Computed values

Task: estimate the HSE06 with r2SCAN's spin-orbit shift result for the ZrS₂/Mo₀.₅W₀.₅Se₂ vdW heterojunction.
Answer: theoretical energy gap of Mo₀.₅W₀.₅Se₂ 1.759 eV and theoretical energy gap of ZrS₂ 1.981 eV

Task: estimate the HSE06 with r2SCAN's spin-orbit shift result for the ZrSe₃/PtTe₂ vdW heterojunction (remark: unreliable, as it has next to no gap).
Answer: theoretical energy gap of PtTe₂ 0.646 eV and theoretical energy gap of ZrSe₃ 1.222 eV

Task: estimate the HSE06 with r2SCAN's spin-orbit shift result for In2Se3-tet on MgAl2Se4.
Answer: theoretical energy gap of MgAl₂Se₄ 2.101 eV and theoretical energy gap of In₂Se₃-tet 1.504 eV

Q: What does HSE06 with r2SCAN's spin-orbit shift give for the MoSSe/MoS₂ vdW heterojunction?
A: The theoretical energy gap of MoS₂ is 2.074 eV and the theoretical energy gap of MoSSe is 1.938 eV.

Q: What does HSE06 with r2SCAN's spin-orbit shift give for the Mo₀.₇₅W₀.₂₅Se₂/PtSe₂ vdW heterojunction?
A: The theoretical energy gap of PtSe₂ is 1.741 eV and the theoretical energy gap of Mo₀.₇₅W₀.₂₅Se₂ is 1.776 eV.

Task: estimate the HSE06 with r2SCAN's spin-orbit shift result for CdPSe3 on In2Se3-oct.
Answer: theoretical energy gap of In₂Se₃-oct 1.504 eV and theoretical energy gap of CdPSe₃ 2.368 eV

Task: estimate the HSE06 with r2SCAN's spin-orbit shift result for the WTeS/arsenene vdW heterojunction.
Answer: theoretical energy gap of arsenene 2.117 eV and theoretical energy gap of WTeS 1.649 eV

Q: What does HSE06 with r2SCAN's spin-orbit shift give for the WSe₂/antimonene vdW heterojunction?
A: The theoretical energy gap of antimonene is 1.466 eV and the theoretical energy gap of WSe₂ is 1.720 eV.

Task: estimate the HSE06 with r2SCAN's spin-orbit shift result for the Mo₀.₇₅W₀.₂₅Se₂/PtSeS vdW heterojunction.
Answer: theoretical energy gap of PtSeS 2.111 eV and theoretical energy gap of Mo₀.₇₅W₀.₂₅Se₂ 1.776 eV